Computed values

r2SCAN+rVV10 predicts that a surface Ir atom (bonded to 9 Ir, and to C and Si of the adsorbate; 0.4 Å above the adsorbate-free surface's top heavy atom; one of 2 alike) beside reacted SiMe3(NHSiMe3) (split into C4H13NSi2 (on Ir) and 2 × CH3 (on Ir)) on uncovered (111) face of iridium (coverage 0.98 per nm²) (remark: other products may be lower) has a shortest bond length Ir-Ir of 2.71 Å, a longest bond length Ir-Ir of 3.02 Å, a bond length Ir-C (to the adsorbate) of 2.14 Å and a bond length Ir-Si (to the adsorbate) of 2.37 Å.